Calculated properties

## bare Pt(111), one impact of a neutral 6.8 eV Xe atom, incident at 30° from the normal, on a line that passes 1.00 Å from Pt at the top and 1.90 Å from Pt at the top, slab at 0 K
r2SCAN molecular dynamics results
remark: not checked against measurements; one trajectory, not a mean
final kinetic energy of the scattered Xe atom: 2.05 eV
E_f/E_i of the scattered Xe: 30.1 %
final polar angle of the scattered Xe atom relative to the surface normal: 41 deg
angle between the incident and final velocities of the scattered Xe: 114 deg